[DFT-r2SCAN] K₃Mg₂F₇ [I4/mmm]: electron effective mass m* = 0.61 m₀
[HSE06+D3(BJ)] C₂₀H₁₂Cl₂N₄O₄ [Cc]: calculated electronic band gap = 2.37 eV
[DFT-HSE06] Ni₂AlIn [Pmma], sheared by +2.4% between the [010] and [100] axes: density of states within about 0.4 eV of the Fermi energy = 0.323 states/eV per atom, strain energy = 1.346 meV/atom, tangential stress = 1.145 GPa
[DFT-r2SCAN] GdPdSn [P-62m], on the lattice of GdPdAl: aggregate shear-wave velocity VS = 2.235 km s⁻¹, Debye temperature (elastic) = 274.5 K
[EAM (force field)] Ti₃Mo [Cmcm]: lowest zone-center optical phonon frequency (negative if imaginary) = 71.22 cm^-1
[LAK] TaNi₆As [P4/mmm]: density of states within about 0.2 eV of the Fermi energy = 0.725 states/eV per atom
[DFT-PBEsol] BaAgLiSe₂ [Cmme]: bulk modulus B0 = 45 GPa
[PET-OMAD-S (machine-learned potential)] AgAlTiSe₄ [I4̄]: elastic modulus C44 = 15.45 GPa, VRH Poisson's ratio = 0.312, longitudinal wave speed cL in a polycrystal = 3.005 km s⁻¹, aggregate shear-wave velocity VS = 1.571 km s⁻¹, Debye temperature (elastic) = 178.2 K
[r2SCAN+D3(BJ)] ZrVI₆ [P3̄1m]: E_form = -1.26 eV/atom
[DFT-HSE06] alpha-CaF₂, under uniaxial strain of +1% in the [111] direction, other dimensions fixed: calculated electronic band gap = 9.29 eV [measured: unstrained CaF2 (fluorite, Fm-3m): band gap 12.0 eV]
[DFT-PBEsol] CrNi2Al3 [P4/mmm], +2% biaxial strain in the (001) plane, other dimensions held (remark: not the ground state): density of states within about 0.4 eV of the Fermi energy = 0.626 states/eV per atom, maximum local spin moment = 2.066 μB, strain energy = 8.754 meV/atom, average in-plane stress (σxx + σyy)/2 (tensile > 0) = 5.677 GPa
[PBEsol+SOC] CoAu₅ [P4/mmm]: net magnetic moment μ = 0.30 μB per atom
[DFT-PBEsol] Ag₃Pd₃Sn₂ [R3m], sheared by +2.25% between the [0001] and [11̄00] axes: density of states within about 0.2 eV of the Fermi energy = 0.325 states/eV per atom, strain energy = 0.647 meV/atom, tangential stress = 0.544 GPa
[DFT-HSE06] NbRu₄Al₃ [Cmmm], (100) in-plane biaxial strain of +1.6%, no out-of-plane cell relaxation: density of states within about 0.2 eV of the Fermi energy = 0.256 states/eV per atom, strain energy = 12.26 meV/atom, average in-plane stress (σxx + σyy)/2 (tensile > 0) = 8.559 GPa
[MS-B86bl] LaCuO3 [R-3c] (remark: doubtful: it includes the strain energy of another functional's geometry): E_form = -1.92 eV/atom
[DFT-PBEsol] Ca₂InSbO₆ [R3]: Debye temperature (elastic) = 488.7 K